DFT results

[r2SCAN] Mn5Ga2B2 (Cmce): net moment = 0.00 μB/atom
[r2SCAN+D4] tetragonal CdF2·2H2O (I-4m2): net moment = 0.00 μB/atom
[r2SCAN+rVV10] tetragonal HgInP2 (I-42m): net moment = 0.00 μB/atom
[r2SCAN+rVV10] Pd2PtAs6 (P21/c): net moment = 0.00 μB/atom
[r2SCAN] tetragonal Cu14H16HfNi15 (P4): net moment = 0.00 μB/atom
[r2SCAN] Sr2RhH6 (Fm-3m): net moment = 0.00 μB/atom
[vdW-DF-cx] trigonal NiPd2Te4 (P3m1): net moment = 0.00 μB/atom
[r2SCAN+rVV10] tetragonal MoSeTa (P4/nmm): net moment = 0.00 μB/atom
[r2SCAN] orthorhombic GaGeMo (Pnma): net moment = 0.16 μB/atom
[r2SCAN+rVV10] Si2O3Te (P21): net moment = 0.00 μB/atom
[r2SCAN] orthorhombic HgMo4S8 (Cmc21): net moment = 0.00 μB/atom
[r2SCAN+rVV10] monoclinic Ge7N8 (Cm): net moment = 0.00 μB/atom
[r2SCAN] orthorhombic O5PtRb2Te (Cmcm): net moment = 0.00 μB/atom
[r2SCAN] hexagonal Hf5Hg3N3 (P63mc): net moment = 0.00 μB/atom
[r2SCAN] tetragonal GeNi3Si5 (P4/nmm): net moment = 0.00 μB/atom
[r2SCAN+rVV10] monoclinic I2NbSe2 (C2/m): net moment = 0.00 μB/atom
[r2SCAN] cubic Ba3MgO8Si2 (Fd-3): net moment = 0.00 μB/atom
[r2SCAN+rVV10] CaMg2Zn12GeF32 (C2): net moment = 0.00 μB/atom
[r2SCAN] cubic CoGaSc2 (Fm-3m): net moment = 0.00 μB/atom
[HSE06] orthorhombic F2GeSe (Pna21): net moment = 0.00 μB/atom
[r2SCAN] CaRuSb (P4/nmm): net moment = 0.00 μB/atom
[r2SCAN] tetragonal F2Li2Mg3N5O3Ti5 (P4/mmm): net moment = 0.00 μB/atom
[r2SCAN] Ba7Sr9(O2)16 (P1): net moment = 0.00 μB/atom
[r2SCAN+rVV10] triclinic As7Cs4Ni3Ta2Zn2 (P1): net moment = 0.00 μB/atom
[r2SCAN] monoclinic NRuSc10Sn5 (Cm) (remark: the magnetic order is undecided): net moment = 0.00 μB/atom
[rev-vdW-DF2] tetragonal Nb4O20P3Sb (P-4): net moment = 0.00 μB/atom
[r2SCAN+rVV10] In2WO4 (P212121): net moment = 0.00 μB/atom
[r2SCAN] tetragonal Al4As4PtZn (I-4): net moment = 0.00 μB/atom
[r2SCAN+U] NiBO3 (R-3): net moment = 0.20 μB/atom
[r2SCAN+rVV10] trigonal Ni2O7V2 (P-3) (remark: the magnetic order is undecided): net moment = 0.00 μB/atom
[r2SCAN] ScTcC2 (R3m): net moment = 0.00 μB/atom
[r2SCAN] thenardite-type Ag2O4S: net moment = 0.00 μB/atom